Simulation summary

| compound | system | method | remark | log₁₀ of the uptake selectivity ratio, oxidized Ru over SiO₂, at 150 °C |
|---|---|---|---|---|
| disordered RuO2 layer on Ru(0001), with 3.8 OH per nm² (a model of ruthenium's native oxide) versus amorphous SiO2 with 4.1 OH per nm² | initial uptake of HfCl4 after the inhibitor bis(dimethylamino)dimethylsilane (100 Pa; a full layer wherever it stays), 10 Pa precursor partial pressure | transition-state theory on r2SCAN+rVV10 (no better than guessing on published processes) | this method missed its lab check on sticking probabilities; first steps on ideal surfaces, not a film's selectivity; one patch of a glass that a learned potential made; the slab has a lower form; this approach missed its lab check on selectivity; uptake on SiO2 is rough; uptake on oxidised Ru is rough | 0.0 |